HfZrO4 (HZO) [No. 12], lattice fixed to that of HfTiO4 by DFT (r2SCAN) => electron effective mass m* 1.57 m_e
SnGe2SiO8 [No. 10] by DFT (PBEsol) => electron effective mass m* 0.26 m_e
Li3NaH4 [No. 47], +1.5% (100) biaxial strain, out-of-plane dimension fixed by DFT-LDA => electron effective mass m* 0.35 m_e
Zn2MgO3 [No. 12], -0.8% [100] uniaxial strain by DFT (PBEsol) => electron effective mass m* 0.24 m_e
AlGaCu2O4 [No. 164], +2% [0001] uniaxial strain by revPBE+D3(BJ) => electron effective mass m* 0.52 m_e
perovskite potassium trifluorozincate [No. 221], -2.25% strain along the [001] axis, no transverse cell relaxation by DFT (r2SCAN) => electron effective mass m* 0.46 m_e
TiHfY2O7 [No. 8] by LAK (remark: doubtful) => electron effective mass m* 4.05 m_e
Zr3HfO8 [No. 8] by PBE+U => electron effective mass m* 2.43 m_e
Ta2YLaO8 [No. 3] by DFT (PBEsol) => electron effective mass m* 1.68 m_e
LiRbF2 [No. 15], +0.8% [100] uniaxial strain by DFT (PBEsol) => electron effective mass m* 0.54 m_e
PtTiS2Se2 [No. 10] by r2SCAN+D3(BJ)-ATM (remark: doubtful) => electron effective mass m* 0.61 m_e
TiZrBa2O6 [No. 25], +1.5% [001] uniaxial strain by DFT (r2SCAN) => electron effective mass m* 0.83 m_e
ZrHfSrBaO6 [No. 47] by DFT (PBEsol) => electron effective mass m* 0.48 m_e
NbTaAl2O8 [No. 82] by LAK => electron effective mass m* 3.27 m_e
K4OI2 [No. 139], -2% isotropic strain within the (100) plane by DFT (PBE) (remark: doubtful: the differences between the cells may be largely numerical noise or rounding) => electron effective mass m* 0.34 m_e
bixbyite-type aluminum oxide by DFT-LDA => electron effective mass m* 0.38 m_e